Simulation summary

DFT (r2SCAN) gives InGa$_5$N$_5$Sb in #156 a lattice constant a of 3.231 Å and a lattice constant c of 19.95 Å.
DFT (r2SCAN) predicts that La$_2$Ru$_2$Zn in #71 has a volume of 21 Å³ per atom.
DFT (r2SCAN) predicts that substitutional Bi on the Sc site (Bi$_{Sc}$) (8-fold site) in Sc$_5$Si$_3$ in #193 (doped with 10% bismuth) has a density of states within about 0.4 eV of the Fermi level of 0.636 states/eV per atom.
DFT (PBEsol) gives I substituting for S (5-fold site) in RbAlS2 in Ama2 (1 in 16) a net spin moment of the cell of 1 μB and a largest spin moment on one atom of 0.144 μB.
hybrid DFT (HSE06) gives a (10-10) film of CaSn$_2$ (~12 Å thick, outermost Sn replaced by Ga) a computed band gap of 0.0 eV.
SevenNet-0 (machine-learned potential) gives neutral antisite Te on the Ag sublattice (Te$_{Ag}$) (6-fold site) in Pt$_3$Ag$_3$Te$_8$ in #166 (28-atom cell, chemical potentials of the pure elements) a formation energy of 0.0 eV.
DFT (PBEsol) predicts that GaSiO3 in P-31m has a hole mass (harmonic mean over directions) of 0.578 m_e.
SevenNet-0 (machine-learned potential) predicts that MgZn$_3$S$_2$Se$_2$ in #6 has a shear modulus (Hill average) of 22.56 GPa, a Young's modulus (Hill average) of 59.95 GPa, a Poisson's ratio (Hill average) of 0.329, a longitudinal speed of sound in a polycrystal of 4.673 km/s, a transverse speed of sound in a polycrystal of 2.360 km/s and an elastic Debye temperature of 278.3 K.